Calculated properties

PBEsol predicts that a Cr-on-Ti substitution in TiAu4 [C2/m] (1 out of 6) has a DOS within ~0.4 eV of E_F of 0.507 states/eV per atom, a DOS spin polarization near E_F of 19.83 %, a M_tot per cell of 4.001 Bohr magnetons and a largest local magnetic moment (spin contribution) of 3.618 Bohr magnetons.